Computed values

Compound, Space group, Case, Method, Remark, Result
Pu2C3-type yttrium sesquicarbide, -, "-3% uniaxial strain along [110], other dimensions held", r2SCAN, "doubtful: the cells may differ in a second way, such as a distortion that only some of them made, so their differences needn't come from the stated change", shortest bond length from Y to its first coordination sphere 2.439 Å
YHfFe2CGe2, Cm, -, r2SCAN, -, shortest bond length from Y to its first coordination sphere 2.574 Å; longest Y–X distance (X = first-shell neighbor) 2.574 Å